Computed values

r²SCAN + defect scattering theory run on NiSi2 in Fm-3m, Si on Ni's site (remark: not checked against measurements; the real crystal may never be dilute in its defects) finished: Δρ_0/c in the dilute limit = 16.1 μΩ cm per at.%
RPBE + defect scattering theory run on tantalum disilicide in P6_222, N_i defect (remark: not checked against measurements) finished: Tr(Δρ_0)/(3c) (c → 0) = 44.7 μΩ cm per at.%